First-principles data

* GaTaO4 [Pnc2, #30], (110) surface: r²SCAN specific surface energy 1.40 J/m^2